Calculated properties

- amorphous InGaZnO_x (In/Ga/Zn molar ratio 4/2/3), O atom (bonded to 1 In and 3 Zn; 3.19 Å from the defect) at an O vacancy holding two H (charge +2; as one H on metal and a hydroxyl; the missing O was bonded to 2 In and 2 Ga; nearest metals Ga at 1.8 Å, Ga at 2.2 Å, In at 2.4 Å, In at 2.5 Å and Zn at 3.5 Å): r2SCAN (remark: such values missed their lab check; a learned potential made the glass) ¹⁷O quadrupolar coupling constant C_Q -2.06 MHz, η (EFG) 0.85
- InGaZnO4 (amorphous, low density, 5.53 g/cm³), O atom (neighbours Ga at 1.87 Å (which has 5 O), In at 2.06 Å (5 O), In at 2.22 Å (5 O); 2.8 Å from the defect) at an O vacancy holding two H (charge 0; as two H on metals; the missing O was bonded to 1 In and 2 Ga; nearest metals Ga at 1.6 Å, In at 2.2 Å, Ga at 2.5 Å, Zn at 2.9 Å and Ga at 3.6 Å): LAK on r2SCAN geometries (remark: such values missed their lab check; a learned potential made the glass) ¹⁷O quadrupolar coupling constant C_Q 3.82 MHz, η (EFG) 0.57
- In-Ga-O in the amorphous phase (In:Ga at. ratio 2:1), O atom (bonded to 2 In and 1 Ga; 3.60 Å from the defect) at interstitial H (charge +1; as a hydroxyl; nearest metals Ga at 2.3 Å, Ga at 2.5 Å, In at 2.7 Å, In at 3.1 Å and In at 3.3 Å): r2SCAN (remark: such values missed their lab check; a learned potential made the glass; includes a lasting rearrangement of the glass) ¹⁷O quadrupolar coupling constant C_Q 5.93 MHz, η (EFG) 0.26
- amorphous InGaZnO_x (In/Ga/Zn molar ratio 3/1/2), O atom (bonded to 4 In at 2.17 to 2.33 Å), pristine, quenched model 6: r2SCAN with semicore states (remark: such values missed their lab check; a learned potential made the glass) ¹⁷O quadrupolar coupling constant C_Q 4.22 MHz
- Ga2O3 in the amorphous phase, O atom (bonded to 3 Ga; 3.57 Å from the defect) at interstitial H (charge -1; as H on metal; nearest metals Ga at 1.5 Å, Ga at 1.9 Å, Ga at 2.9 Å, Ga at 3.2 Å and Ga at 3.3 Å): r2SCAN (remark: such values missed their lab check; a learned potential made the glass; usually not the lowest form at this charge) ¹⁷O quadrupolar coupling constant C_Q 4.94 MHz, η (EFG) 0.65
- amorphous InGaZnO_x (In/Ga/Zn molar ratio 3/1/1), O atom (bonded to 2 In, 1 Ga and 1 Zn; 2.87 Å from the defect) at an O vacancy (charge 0; the missing O was bonded to 1 In and 2 Ga; nearest metals Ga at 1.6 Å, In at 1.7 Å, Ga at 2.4 Å, Zn at 2.6 Å and In at 3.4 Å): HSE06 on r2SCAN geometries (remark: such values missed their lab check; a learned potential made the glass) ¹⁷O quadrupolar coupling constant C_Q 3.19 MHz
- In-Zn-O in the amorphous phase (In:Zn at. ratio 1:5), O atom (bonded to 1 In and 3 Zn; 3.11 Å from the defect) at an O vacancy holding one H (charge +1; as H on metal; the missing O was bonded to 3 In; nearest metals In at 2.1 Å, In at 2.2 Å, In at 2.9 Å, In at 3.5 Å and Zn at 3.6 Å): LAK on r2SCAN geometries (remark: such values missed their lab check; a learned potential made the glass) ¹⁷O quadrupolar coupling constant C_Q 3.25 MHz
- amorphous InGaZnO_x (In/Ga/Zn molar ratio 10/1/1), O atom (bonded to 3 In; 3.89 Å from the defect) at interstitial H (charge -1; as a hydroxyl; nearest metals Zn at 2.5 Å, In at 2.6 Å, In at 2.7 Å, In at 3.4 Å and In at 3.6 Å): r2SCAN (remark: such values missed their lab check; a learned potential made the glass; it may ionize in a larger cell; metals trap two of the electrons, and in HSE06 such forms are almost never as stable as charge +1; includes a lasting rearrangement of the glass) ¹⁷O quadrupolar coupling constant C_Q 5.46 MHz, η (EFG) 0.43
- amorphous InGaZnO_x (In/Ga/Zn molar ratio 1/1/2), O atom (bonded to 1 In and 3 Zn at 1.94 to 2.28 Å), pristine, quenched model 6: LAK on r2SCAN geometries (remark: such values missed their lab check; a learned potential made the glass) ¹⁷O quadrupolar coupling constant C_Q -2.60 MHz
- amorphous Ga-Zn oxide (Ga:Zn = 1:1), O atom (bonded to 1 Ga and 2 Zn at 1.86 to 1.93 Å), defect-free, quenched sample 2: r2SCAN (remark: such values missed their lab check; a learned potential made the glass) ¹⁷O quadrupolar coupling constant C_Q 4.68 MHz, η (EFG) 0.61
- amorphous In-Ga-Zn oxide (In:Ga:Zn = 1:2:1), O atom (bonded to 1 In and 3 Ga at 1.86 to 2.25 Å), defect-free, quenched sample 3: HSE06 on r2SCAN geometries (remark: such values missed their lab check; a learned potential made the glass) ¹⁷O quadrupolar coupling constant C_Q 4.66 MHz
- amorphous In2O3, O atom (bonded to 3 In at 2.12 to 2.15 Å), defect-free, quenched sample 2: HSE06 on r2SCAN geometries (remark: such values missed their lab check; a learned potential made the glass) ¹⁷O quadrupolar coupling constant C_Q 4.94 MHz
- In-Zn-O in the amorphous phase (In:Zn at. ratio 1:1), O atom (of a hydroxyl; neighbours Zn at 2.04 Å (which has 4 O), Zn at 2.12 Å (4 O), Zn at 2.21 Å (5 O); H at 0.972 Å; 0.97 Å from the defect) at interstitial H (charge -1; as a hydroxyl; nearest metals Zn at 2.4 Å, Zn at 2.6 Å, Zn at 2.7 Å, Zn at 2.7 Å and Zn at 2.9 Å): HSE06 on r2SCAN geometries (remark: such values missed their lab check; a learned potential made the glass; it may ionize in a larger cell; metals trap two of the electrons, and in HSE06 such forms are almost never as stable as charge +1; includes a lasting rearrangement of the glass) ¹⁷O quadrupolar coupling constant C_Q -5.93 MHz, η (EFG) 0.77
- amorphous In-Zn oxide (In:Zn = 1:3), O atom (bonded to 1 In and 3 Zn; 2.46 Å from the defect) at an O vacancy holding two H (charge +2; as one H on metal and a hydroxyl; the missing O was bonded to 3 In and 1 Zn; nearest metals Zn at 2.1 Å, In at 2.1 Å, In at 2.2 Å, In at 2.7 Å and Zn at 2.8 Å): r2SCAN (remark: such values missed their lab check; a learned potential made the glass) ¹⁷O quadrupolar coupling constant C_Q 1.41 MHz, η (EFG) 0.82
- amorphous InGaZnO_x (In/Ga/Zn molar ratio 2/3/1), O atom (bonded to 2 In and 1 Ga; 2.26 Å from the defect) at an O vacancy (charge +2; the missing O was bonded to 2 In, 1 Ga and 1 Zn; nearest metals Ga at 1.7 Å, Zn at 2.1 Å, In at 2.4 Å, In at 2.5 Å and In at 3.5 Å): r2SCAN (remark: such values missed their lab check; a learned potential made the glass; includes a lasting rearrangement of the glass) ¹⁷O quadrupolar coupling constant C_Q 5.79 MHz, η (EFG) 0.27
- In-Zn-O in the amorphous phase (In:Zn at. ratio 5:1), O atom (bonded to 4 In at 2.09 to 2.28 Å), pristine, quenched model 2: r2SCAN (remark: such values missed their lab check; a learned potential made the glass; the sign means little, as η is near 1) ¹⁷O quadrupolar coupling constant C_Q -2.99 MHz, η (EFG) 0.94
- amorphous InGaZnO_x (In/Ga/Zn molar ratio 2/1/1), O atom (bonded to 1 In, 1 Ga and 2 Zn; 2.91 Å from the defect) at an O vacancy (charge 0; the missing O was bonded to 1 Ga and 2 Zn; nearest metals Ga at 1.6 Å, Zn at 1.6 Å, Zn at 2.8 Å, Zn at 3.0 Å and Zn at 3.3 Å): LAK on r2SCAN geometries (remark: such values missed their lab check; a learned potential made the glass) ¹⁷O quadrupolar coupling constant C_Q 1.81 MHz
- amorphous InGaZnO_x (In/Ga/Zn molar ratio 4/1/1), O atom (bonded to 2 In and 1 Ga; 2.44 Å from the defect) at an O vacancy (charge 0; the missing O was bonded to 3 In and 1 Ga; nearest metals Ga at 1.5 Å, In at 1.8 Å, In at 2.3 Å, In at 2.8 Å and In at 3.8 Å): HSE06 on r2SCAN geometries (remark: such values missed their lab check; a learned potential made the glass) ¹⁷O quadrupolar coupling constant C_Q 5.36 MHz
- Ga-Zn-O in the amorphous phase (Ga:Zn at. ratio 1:5), O atom (bonded to 2 Ga and 1 Zn; to 2 Ga and 2 Zn without the defect; 3.73 Å from the defect) at interstitial H (charge -1; as a hydroxyl; nearest metals Zn at 2.2 Å, Ga at 2.3 Å, Zn at 2.5 Å, Zn at 2.6 Å and Zn at 2.7 Å): r2SCAN (remark: such values missed their lab check; a learned potential made the glass; metals trap two of the electrons, and in HSE06 such forms are almost never as stable as charge +1; includes a lasting rearrangement of the glass) ¹⁷O quadrupolar coupling constant C_Q 4.25 MHz, η (EFG) 0.66
- amorphous In-Ga-Zn oxide (In:Ga:Zn = 1:1:4), O atom (bonded to 1 Ga and 3 Zn; 3.36 Å from the defect) at interstitial H (charge -1; as H on metal; nearest metals Zn at 1.7 Å, Zn at 1.8 Å, Zn at 2.2 Å, Zn at 2.7 Å and Zn at 2.9 Å): r2SCAN (remark: such values missed their lab check; a learned potential made the glass; usually not the lowest form at this charge) ¹⁷O quadrupolar coupling constant C_Q 2.76 MHz, η (EFG) 0.48
- amorphous InGaZnO_x (In/Ga/Zn molar ratio 2/1/2), O atom (bonded to 2 In and 2 Zn at 1.97 to 2.15 Å), pristine, quenched model 3: r2SCAN (remark: such values missed their lab check; a learned potential made the glass) ¹⁷O quadrupolar coupling constant C_Q -1.63 MHz, η (EFG) 0.68
- In-Ga-O in the amorphous phase (In:Ga at. ratio 1:2), O atom (bonded to 1 In and 2 Ga; 3.18 Å from the defect) at an O vacancy (charge +2; the missing O was bonded to 2 In and 1 Ga; nearest metals Ga at 2.1 Å, In at 2.4 Å, In at 2.7 Å, Ga at 3.0 Å and Ga at 3.4 Å): r2SCAN (remark: such values missed their lab check; a learned potential made the glass) ¹⁷O quadrupolar coupling constant C_Q 4.42 MHz, η (EFG) 0.61
- amorphous InGaZnO_x (In/Ga/Zn molar ratio 5/1/6), O atom (neighbours Zn at 1.91 Å (which has 3 O), Ga at 2.00 Å (5 O), In at 2.20 Å (7 O), In at 2.55 Å (5 O); 2.71 Å from the defect) at an O vacancy holding one H (charge -1; as H on metal; the missing O was bonded to 3 In; nearest metals In at 1.9 Å, In at 2.2 Å, In at 2.4 Å, In at 2.5 Å and Ga at 3.6 Å): HSE06 on r2SCAN geometries (remark: such values missed their lab check; a learned potential made the glass; it may ionize in a larger cell; metals trap two of the electrons, and in HSE06 such forms are almost never as stable as charge +1; includes a lasting rearrangement of the glass) ¹⁷O quadrupolar coupling constant C_Q -2.13 MHz, η (EFG) 0.37
- amorphous In-Ga-Zn oxide (In:Ga:Zn = 1:3:6), O atom (bonded to 2 Ga and 1 Zn; 3.95 Å from the defect) at an O vacancy holding two H (charge +2; as one H on metal and a hydroxyl; the missing O was bonded to 1 Ga and 3 Zn; nearest metals Ga at 1.8 Å, Zn at 2.1 Å, Zn at 2.3 Å, Zn at 2.8 Å and Zn at 3.3 Å): LAK on r2SCAN geometries (remark: such values missed their lab check; a learned potential made the glass; the structure isn't a minimum in HSE06) ¹⁷O quadrupolar coupling constant C_Q 4.64 MHz